Computed values

- GeC, two-dimensional (2D) nanosheet, bilayer, 180° twist, C on top of Ge: rev-vdW-DF2 ionisation energy 5.07 eV
- Hf2Zr2CN3 (Cm), 4 + 4 superlattice: PET-OMat-S (machine-learned potential) Hill shear modulus 145.8 GPa, Young's modulus (Voigt–Reuss–Hill average) 362.9 GPa, Voigt-Reuss-Hill Poisson ratio ν_VRH 0.245, longitudinal sound speed in the polycrystalline material 6.519 km/s, polycrystalline shear wave velocity 3.790 km/s, elastic Debye temperature θ_D 544.8 K